Calculated properties

formula & symmetry & method & result & measured \\
\hline
MnNiBeAl & F-43m & r²SCAN & largest site-resolved magnetic moment 3.41 Bohr magnetons; saturation magnetic polarisation J$_s$ 1.00 T; abs((N_↑ − N_↓)/(N_↑ + N_↓)) at E$_F$ 27 %; energy by which FM order is favored over the best competing order 120 meV per magnetic atom & - \\
Rb$_3$Bi & P6$_3$/m & r²SCAN & crystallographic density D$_x$ 3.13 g/cm3; decomposition energy (negative if stable) 38 meV per atom; density of states at the Fermi level 0.11 per eV per atom & Rb3Bi (cubic): density = 4.27 g/cm³ (X-ray density) \\
NaHSO4·H2O & Cc & DD-r²SCANH & calculated band-gap energy 10.7 eV & - \\
FePdF$_5$ & P-1 & r²SCAN & calculated E$_g$ (direct) 2.11 eV & - \\